Calculated properties

- the gas-phase ligand exchange ScCp3 + AlCl3 → ScCp2Cl + AlCpCl2: ωB97X-D3(BJ) R_Sc–C (reacting bond in reactant 1) 2.51 angstrom, MBO of the reacting Sc–C bond in reactant 1 1.66, first reactant's Hirshfeld charge on scandium 0.43 e, length of the aluminum–chlorine bond that reacts in the second reactant 2.07 angstrom, second-reactant Mayer bond order for the Al–Cl bond that undergoes reaction 1.27, charge on the aluminum centre in the second reactant by Hirshfeld partitioning 0.54 e